Calculated properties

When hexagonal Zr5AgSb3 (P63/mcm, no. 193) is calculated with r2SCAN, the average interband ε₂ between 800 and 2500 nm is 36.
We ran r2SCAN on rhombohedral MgHf2Rh4Sn (R-3m, no. 166) and found that its calculated band gap with SOC is 0.00 eV.
We ran r2SCAN on monoclinic Na2B2Se7 (C2/c, no. 15) and found that its minimum B–Se interatomic distance is 2.04 angstrom and its minimum Na–Se interatomic distance is 3.04 angstrom.
We ran r2SCAN on CaTiN2 (P4/nmm) (remark: elastically unstable) and found that its elastic stiffness C11 is 168 GPa, its elastic stiffness C12 is 191 GPa, its elastic stiffness C13 is 88.3 GPa, its elastic stiffness C33 is 218 GPa, its elastic stiffness C44 is 63.1 GPa and its elastic stiffness C66 is 125 GPa.
When LaRuSbO (P4/nmm) is calculated with r2SCAN, the 5s orbital population per Sb atom (occupied states) is 1.5, the occupied Sb 5s band center relative to the Fermi level is -9.82 eV, the 5p orbital population per Sb atom (occupied states) is 3.3, the occupied Sb 5p band center relative to the Fermi level is -3.29 eV, the 2p orbital population per O atom (occupied states) is 4.7 and the occupied O 2p band center relative to the Fermi level is -4.17 eV.
We ran r2SCAN+rVV10 on monoclinic Li2Pb3USe6 (C2/m, no. 12) and found that its E_hull is 24 meV/atom, its E_coh is 3.96 eV/atom, its volumetric mass density is 7.15 g/cm^3 and its heat of formation with spin-orbit effects included is -1.003 eV/atom.
We ran r2SCAN+U on triclinic Fe3SnV2(PO4)6 (P1, no. 1) and found that its plasma frequency is 0.22 eV, its root mean square (RMS) electron velocity on the Fermi surface is 0.29 ×10⁵ m/s, its bulk resistivity × electron mean free path is 325 ×10⁻¹⁶ Ω m², its plasma frequency along the direction where it is lowest is 0.09 eV, its maximum Drude plasma frequency is 0.35 eV and its resistivity–mean free path product along the best axis is 129 ×10⁻¹⁶ Ω m².
When monoclinic Sr2InSn4 (P21/m, no. 11) is calculated with r2SCAN, the electronic DOS at the Fermi energy is 0.39 per eV per atom.
We ran r2SCAN on monoclinic Na3AsSO3·7H2O (P21, no. 4) and found that its a-axis hole mass m_h,a is 13 m_0, its m*_h,b is 32 m_0 and its c-axis hole effective mass is 38 m_0.
We ran r2SCAN on NaCa3(CO3)4 (R32) and found that its μ_0M_s is 0.045 T and its spin polarization at the Fermi level is -100 %.
When TaPdZn2 (P4/mmm) is calculated with r2SCAN, the real part of the relative permittivity at 633 nm is -5.6 and the imaginary part of the dielectric function at 633 nm is 13.
When monoclinic TlHgCoCl5 (C2/c, no. 15) is calculated with r2SCAN+U+rVV10 shifted to the HSE06 gap, the threshold energy for direct absorption of 1 per micrometer is 3.23 eV, the calculated onset energy in excess of the band gap E_g is 0.19 eV, the threshold energy for direct absorption of 10 per micrometer is 3.97 eV, the linear absorption coefficient (direct transitions, 589 nm) is 0.00 per μm and the ideal solar conversion efficiency of a 0.5 micron thick PV cell without phonon-assisted absorption is 3.0 %.
When monoclinic Sc6P2Te3Se (C2/m, no. 12) is calculated with r2SCAN, the 3d orbital population per Sc atom (occupied states) is 1.9, the occupied Sc 3d band center relative to the Fermi level is -2.95 eV, the 3p orbital population per P atom (occupied states) is 4.1, the occupied P 3p band center relative to the Fermi level is -3.69 eV, the 5s orbital population per Te atom (occupied states) is 1.7 and the occupied Te 5s band center relative to the Fermi level is -12.38 eV.
We ran r2SCAN on cubic RbK2CoH6 (Fm-3m, no. 225) and found that its rubidium electric field gradient (V_zz) is 0.00 ×10²¹ V/m², its potassium electric field gradient (V_zz) is 0.00 ×10²¹ V/m², its cobalt electric field gradient (V_zz) is 0.00 ×10²¹ V/m², its hydrogen electric field gradient (V_zz) is 1.20 ×10²¹ V/m², its η_Q(H) is 0.00 and its magnitude of the H quadrupole coupling constant is 0.083 MHz.
When orthorhombic I (Cmce) is calculated with r2SCAN+SOC, the spin splitting ΔE_VB is 0.00 meV, the spin-splitting parameter α of the valence band is 0.00 eV Å, the magnitude of the conduction-band spin splitting is 0.00 meV and the conduction band spin splitting parameter α_c is 0.00 eV Å.
When tetragonal SrOs2P2 (I4/mmm, no. 139) is calculated with HSE06, the calculated band gap with SOC is 0.00 eV.
We ran r2SCAN+U+rVV10 on monoclinic AgMn5Br12 (C2/m, no. 12) and found that its E_form is -1.09 eV/atom.
We ran r2SCAN on rhombohedral SrNi2In (R-3m, no. 166) and found that its minimum Ni–In interatomic distance is 2.55 angstrom and its minimum Sr–Ni interatomic distance is 2.89 angstrom.
When monoclinic K3NaZn2Sn2 (Pm, no. 6) is calculated with r2SCAN, the sodium electric field gradient (V_zz) is 0.45 ×10²¹ V/m², the η_Q(Na) is 0.62, the magnitude of the Na quadrupole coupling constant is 1.12 MHz, the maximum sodium nuclear quadrupole resonance (NQR) frequency is 0.596 MHz, the zinc electric field gradient (V_zz) is -12.8 ×10²¹ V/m² and the η_Q(Zn) is 0.19.
When Hf2CuAl3 (R-3m) is calculated with r2SCAN, the reflectivity at 450 nm is 51 %, the reflectivity at 550 nm is 50 %, the reflectivity at 633 nm is 49 % and the reflectivity at 650 nm is 49 %.
We ran r2SCAN+U on monoclinic Sr4NiCoFe2O12 (Cm, no. 8) and found that its 3d orbital population per Ni atom (occupied states) is 8.0, its occupied Ni 3d band center relative to the Fermi level is -3.71 eV, its 3d orbital population per Co atom (occupied states) is 6.8, its occupied Co 3d band center relative to the Fermi level is -4.98 eV, its 3d orbital population per Fe atom (occupied states) is 5.6 and its occupied Fe 3d band center relative to the Fermi level is -5.77 eV.
We ran r2SCAN+U on triclinic Rb2CoPu3O12 (P-1, no. 2) and found that its 4p orbital population per Rb atom (occupied states) is 6.0, its centre of gravity of the occupied Rb 4p states with respect to the top of the valence band is -9.17 eV, its 3d orbital population per Co atom (occupied states) is 6.7, its centre of gravity of the occupied Co 3d states with respect to the top of the valence band is -4.71 eV, its 6d orbital population per Pu atom (occupied states) is 1.5 and its centre of gravity of the occupied Pu 6d states with respect to the top of the valence band is -3.73 eV.
When tetragonal FePd9Sn2 (P4/mmm, no. 123) is calculated with r2SCAN, the net magnetization is 0.39 Bohr magnetons per atom.
We ran r2SCAN on monoclinic BiCu2O3 (P21/c, no. 14) and found that its E_form is -0.83 eV/atom.